gas-phase dissociative electron attachment e⁻ + WCl4(OiPr)2 → WCl4(OiPr) + OiPr⁻ | PBE0-D3(BJ)//ωB97X-D3(BJ) (remark: not checked against measurements) | thermochemical threshold energy at 0 K: 1.30 eV
reaction NH3* + F* → NH2* + HF* on Ru(0001) precovered with 13.8 O per nm², 1.02 nm² cell | harmonic transition-state theory on rev-vdW-DF2 (remark: this method missed its lab check on clean surfaces' barriers; the layer rearranges into a higher form than its reference, and a lower one may exist) | log10 of the forward rate constant in s⁻¹ (200 °C, per site at unit coverages): 8.9 | log10 of the forward rate constant in s⁻¹ (300 °C, per site at unit coverages): 9.5 | log10 of the forward rate constant in s⁻¹ (400 °C, per site at unit coverages): 9.9 | log10 of the backward rate constant in s⁻¹ (300 °C, per site at unit coverages): 6.0
a free-standing (001) film of 6 cation layers cut from tetragonal (P42/nmc) ZrO2, indexed on a 3.6 × 3.6 × 5.2 Å cell, with 1 × (3 O replaced by 2 N) on each face per 26 Å² cell | LDA on r2SCAN+rVV10 geometries (remark: not checked against measurements; the bare film is only metastable; it may have no barrier to the lower form; only metastable) | energy change from the bare film (per 3 O replaced by 2 N, taking up NH3 and giving off H2O, negative if favorable): 5.768 eV
hydroxylated α-Al2O3(0001), with 15.3 bridging OH per nm², reaction O-H* + AlMe3 → O-AlMe2* + CH4 (first ligand exchange), 1.37 nm² cell | RPBE//r2SCAN+rVV10 (remark: not checked against measurements) | reaction energy (from the separated reactants to the separated products, at the best site found): -1.72 eV
bare Ta(110) slab, surface Ta atom (bonded to 10 Ta, and to Cl of the adsorbate; 0.1 Å above the adsorbate-free surface's top heavy atom; one of 8 alike) beside reacted WCl5 (split into ClW (on Ta) and 4 × Cl (on Ta)), coverage 0.81 per nm² | r2SCAN+rVV10 (remark: other products may be lower) | shortest bond length Ta-Ta: 2.75 Å | longest bond length Ta-Ta: 3.52 Å | bond length Ta-Cl (to the adsorbate): 2.52 Å
structurally amorphous Co<sub>50</sub>W<sub>50</sub>, melt-quenched, begun with parallel moments | GGA-PBEsol (remark: a learned potential made the glass) | mean size of an atom's magnetic moment: 0.02 μB | largest size of an atom's magnetic moment: 0.54 μB
GaS monolayer on a polar CuGaP<sub>2</sub>Se<sub>6</sub> monolayer, √3×√3 on 1×1 cells, rotated by 30°, the polar layer strained to fit, the polar layer's dipole away from GaS, which lies on its side without the Cu | r2SCAN+rVV10 (remark: not checked against measurements) | conduction band offset (GaS's edge minus the polar layer's): 0.724 eV | conduction band edge of GaS relative to the vacuum below the polar layer: -3.324 eV
magnesium monoxide [Fm-3m, No. 225], substitutional Ag impurity at the Mg site, charge 0, spin 1/2, about D4h symmetry, nucleus: Mg with 6 O at 2.08 to 2.10 Å, 4.22 Å from the atom with the most spin, mean of 2 alike | PBEsol on HSE06 geometries | quadrupole coupling eQVzz/h of ²⁵Mg: 0.77 MHz | net spin on the atom (in its Voronoi cell): 0.009 electrons
a-GaZnO (Ga:Zn = 1:1), O atom (bonded to 1 Ga and 3 Zn; 2.83 Å from the defect) at an O vacancy holding one H (charge +1; as H on metal; the missing O was bonded to 2 Ga and 2 Zn; nearest metals Ga at 1.8 Å, Ga at 2.1 Å, Zn at 2.4 Å, Zn at 2.4 Å and Zn at 3.5 Å) | HSE06 on r2SCAN geometries (remark: such values missed their lab check; a learned potential made the glass) | quadrupole coupling C_Q of ¹⁷O: -2.86 MHz
a-GaZnO (Ga:Zn = 1:5), H atom (of a hydroxyl; nearest O at 1.003 and 1.69 Å; its O has Zn at 1.92 Å (which has 4 O), Zn at 2.08 Å (5 O), Zn at 2.09 Å (4 O)) at interstitial H (charge +1; as a hydroxyl; nearest metals Zn at 2.5 Å, Zn at 2.6 Å, Zn at 2.6 Å, Zn at 2.7 Å and Zn at 2.7 Å) | LAK on r2SCAN geometries (remark: such values missed their lab check, which had only other elements; a learned potential made the glass; includes a lasting rearrangement of the glass) | quadrupole coupling C_Q of ²H: 0.185 MHz | field-gradient asymmetry η: 0.04
platinum [Fm-3m, No. 225], gallium on a platinum site at a coherent twin boundary (CTB) on (111) | r²SCAN (remark: this method missed its lab check) | change in the fault energy per 1% of sites (estimated for a dilute random solution): -1.2 mJ/m²
monoclinic HfO2 [P21/c], S on O's site next to a vacancy of O, charge +1, spin 1/2, on the O site with 3 Hf at a mean 2.08 Å and the O site with 3 Hf at a mean 2.08 Å, about C1 symmetry, nucleus: O with 4 Hf at 2.10 to 2.29 Å, 2.15 Å from the atom with the most spin | DD-PBE0 on HSE06 geometries | isotropic ¹⁷O hyperfine coupling a: -8.26 MHz | axial ¹⁷O hyperfine coupling b (A∥ = a + 2b): -4.04 MHz | quadrupole coupling eQVzz/h of ¹⁷O: 0.80 MHz | net spin on the atom (in its Voronoi cell): 0.063 electrons
product complex (PC) for Ta(CH<sub>3</sub>O)<sub>4</sub>(OH) + H<sub>2</sub>O → Ta(CH<sub>3</sub>O)<sub>3</sub>(OH)<sub>2</sub> + CH<sub>3</sub>OH (protolysis, gas phase), singlet | ωB97X-D3(BJ) | entropy at 298 K and 1 bar relative to the separated reactants: -149.3 J/(mol K) | total Hirshfeld charge on the first reactant's atoms: 0.06 e
surface reaction SiF<sub>2</sub>CH<sub>3</sub>_ads → SiFCH<sub>3</sub>_ads + F_ads on NiSi(010) terminated by both Ni and Si atoms (axis convention b < a < c) | r2SCAN+rVV10//rev-vdW-DF2 (remark: the same calculation in rev-vdW-DF2 missed its lab check) | activation barrier from the adsorbed reactant: 0.46 eV
amorphous In-Ga-Zn oxide (In:Ga:Zn = 2:3:1), O atom (neighbours Ga at 1.87 Å (which has 4 O), Zn at 1.93 Å (4 O), Zn at 2.00 Å (5 O), In at 2.38 Å (5 O)), defect-free, quenched sample 4, 1 eV broadening, energy scale calibrated to ZnO's measured peak | r2SCAN with a full core hole (remark: not checked against measurements; a learned potential made the glass) | peak cross-section of the O K-edge absorption (1st of 3 peaks): 1.23 Mb | peak cross-section of the O K-edge absorption (2nd of 3 peaks): 0.41 Mb | peak cross-section of the O K-edge absorption (3rd of 3 peaks): 0.43 Mb
a-InZnO (In:Zn = 1:2), In atom (neighbours O at 2.05, 2.05, 2.14, 2.19 and 2.35 Å; nearest metal Zn at 2.84 Å; 4.97 Å from the defect) at an O vacancy with one H 3.9 Å away (charge 0; as H on metal; the missing O was bonded to 1 In and 3 Zn; the metals nearest to the vacant site are In at 1.9 Å, Zn at 1.9 Å, In at 2.4 Å, In at 2.6 Å and Zn at 3.2 Å) | HSE06 on r2SCAN geometries (remark: not checked against measurements; a learned potential made the glass; it may ionize in a larger cell; this method's Ga and In couplings were 30 to 70% too small in two measured radicals; the isotropic part lacks core polarization; this form is never the stable one in HSE06) | isotropic ¹¹⁵In hyperfine coupling: 34.5 MHz | principal ¹¹⁵In hyperfine value (smallest in size): 32.9 MHz | principal ¹¹⁵In hyperfine value (middle in size): 33.2 MHz | principal ¹¹⁵In hyperfine value (largest in size): 37.4 MHz